First-principles data

[ωB97M-V/SMD//B3LYP-D4] the intermediate in the aqueous cleavage of the Si-C bond of Si(OH)3-CH2Cl (a cluster model of a low-k film, as made or after a plasma) by F⁻, 3 further explicit waters, etchant at 1 mol/L, associative path; at this point: adduct: Wiberg bond order (WBO) of the silicon–carbon bond to the leaving group = 0.70, net atomic charge of the silicon centre from intrinsic atomic orbitals = 1.82 e, leaving-carbon IAO charge = -0.69 e, Wiberg bond index of the newly formed Si–F bond = 0.43
[HSE06] oxygen vacancy in an O-rich W(110)/a-Al2O3/W(110) stack (6.2 additional O per nm²), 5.4 Å from the electrode's outer plane at interface 1, in the amorphous Al2O3, at a site bonded to 4 Al, 8.8×10¹³ per cm² (remark: one site in one model): q at EF of the electrode = 2 e, shortest Al···Al distance across the vacancy site = 3.16 angstrom
[transition-state theory on r²SCAN+rVV10] clean Cu(111), MoCl5 adsorbed on a full inhibitor layer of butanethiol (bound by BuSH → C4H9S* + ½ H2; 6.1 per nm²), 1.48 nm² cell (remark: not checked against measurements; the adsorbed precursor is ionized, so this holds only at about one per cell; with estimated vibrations): Arrhenius activation energy Ea,des for desorption of the intact molecule, T = 400 °C = 1.13 eV, lg(A/s⁻¹) for desorption of the undissociated molecule, T = 400 °C = 16.8, log10 of the rate coefficient for molecular desorption in s⁻¹ at 250 °C = 6.0, log10 of the rate coefficient for molecular desorption in s⁻¹ at 400 °C = 8.4, log10 of the rate coefficient for molecular desorption in s⁻¹ at 550 °C = 9.9
[r²SCAN+rVV10//rev-vdW-DF2] H-transfer step HCOOH(ad) + hfac(ad) → HCOO(ad) + hfacH(ad) on the (111) facet of Ir, Hhfac: hexafluoroacetylacetone (enol), hfac: hexafluoroacetylacetonate (remark: not checked against measurements): surface reaction energy ΔE, each adsorbate in its own cell = -0.75 eV
[r²SCAN+rVV10] B-doped wurtzite AlN with B on 4.17% of cation sites, (0001) film at +1% biaxial strain, one quasi-random Al46B2N48 cell, single domain: clamped-ion piezoelectric constant e33 = -0.39 C/m2, internal-strain contribution to the piezoelectric constant e33 = 2.06 C/m2, clamped-ion elastic modulus C33 = 464 GPa
[HSE06-D3(BJ)//r²SCAN+rVV10] clean Si(001)-2×1, reaction As2(g) → As2* (adsorption of a growth species), 2.36 nm² cell (remark: not checked against measurements): Ead (< 0 for a bound adsorbate) = -4.30 eV
[r²SCAN on r²SCAN+rVV10 geometries] slab model of the monoclinic HfO2 (001) surface (P21/c, free-standing, 2 cation layers), with 2 × (O replaced by 2 F) on each face per 26 Å² cell (remark: not checked against measurements): specific surface energy (mean of both faces, relative to the crystal and free HF and H2O at 0 K) = -1.11 J m⁻², excess energy over the bulk monoclinic (P21/c) polymorph and free HF and H2O molecules at 0 K = -915.5 meV per cation, formation energy of the F-substituted slab from the clean slab and HF with loss of H2O, per O replaced by 2 F (negative if favourable) = -2.570 eV, magnitude of the vacuum-level offset between the two faces = 0.00 eV
[r²SCAN-D4//ωB97X-D3(BJ)] gas-phase electron–BHBr collision process yielding the BBr⁺ fragment ion, a neutral H atom and 2 free electrons (remark: not checked against measurements): thermodynamic threshold energy at 0 K = 12.37 eV
[r2SCAN] Si replacing Sc at the Σ3 (112) symmetric tilt boundary about [1-10] in Cu3Au-type Al3Sc, substituting on the most compressed Sc site, one solute atom per 1.64 nm² (remark: not checked against measurements): energy change on moving the solute from a substitutional site in bulk Al3Sc to the segregation site = -0.71 eV
[RPBE//r²SCAN+rVV10] W(110) + (2×1)-O(3-fold hollow) at θ = 1/2, H2 adsorbed, 1.13 nm² cell (remark: not checked against measurements): E_ads of the molecule (negative = bound) = 0.02 eV
[RPBE] Co segregant at the coincidence interface between Cu(111) and β-Si3N4(0001), one solute atom per 0.50 nm², matched at 9:1 surface cells, rotated by 0°, Si3N4 strained by -0.3% and -0.3% (remark: the same calculation in r2SCAN missed its lab check; an idealized interface, with no sites tried inside the Si3N4; the conductor would break within itself first; the fracture surfaces are metastable; includes a transfer of charge that parted faces wouldn't have): Rice-Wang change in cleavage work per impurity atom (negative when embrittling), impurity left on the Si3N4 side of the cleaved interface = 0.56 eV
[HSE06] H_O (one H on an O site) in amorphous In-Ga-Zn oxide with In:Ga:Zn = 5:1:6, mean over 3 sites with 1 In + 1 Ga + 1 Zn around the site (remark: a learned potential made the glass; not checked against measurements; in r2SCAN it would probably ionise first at some sites): ΔE‡ of the lowest-barrier hop from H on metal to hydroxyl, defect charge +1 = 1.06 eV, min. hopping barrier (single hop), H moving among metals, charge state +1 = 1.28 eV
[LDA] rutile cell of 8 TiO2 formula units with 2 Ti replaced with Al and 1 O atom removed, lowest arrangement found, (101) film strained 50% of the way to the lattice of IrO2, space group P1, the ideal rutile cell's axes, single domain at 0 K and fixed strain (remark: the same calculation in r2SCAN+rVV10 missed its lab check; undoped rutile TiO2 comes out much too soft): lowest principal static dielectric constant = 27.9, median eigenvalue of the static permittivity tensor εs = 35.0, max. principal static k-value = 68.5
[PBEsol] rutile phase of TiO2, (111) film strained 25% of the way to the lattice of RuO2, space group Imma, the ideal rutile cell's axes a ≤ b, single domain at 0 K and fixed strain (remark: the same calculation in r2SCAN+rVV10 missed its lab check; undoped rutile TiO2 comes out much too soft): large-signal out-of-plane permittivity over ±1 MV/cm = 338, field-induced polarization perpendicular to the film at 1 MV/cm = 29.83 μC/cm2, energy-storage density W at 1 MV/cm normal to the film = 11.36 J/cm³
[ωB97M-V//ωB97X-D3(BJ)] gas-phase dissociation BMe(OMe)2⁺ → B(OMe)2⁺ + CH3 (remark: not checked against measurements): D(0 K) = 0.54 eV
[harmonic transition-state theory on rev-vdW-DF2] surface reaction MoOCl4* + Si* → MoOCl3* + SiCl* on the Si-terminated Mo3Si(110) surface (remark: this method missed its lab check on barriers): log10 of the forward rate constant in site⁻¹ s⁻¹ at 200 °C and unit coverages = 6.0, log10 of the forward rate constant in site⁻¹ s⁻¹ at 300 °C and unit coverages = 7.2, log10 of the forward rate constant in site⁻¹ s⁻¹ at 400 °C and unit coverages = 8.1, log10 of the reverse reaction rate per site in s⁻¹ at unit coverages and 300 °C = 4.4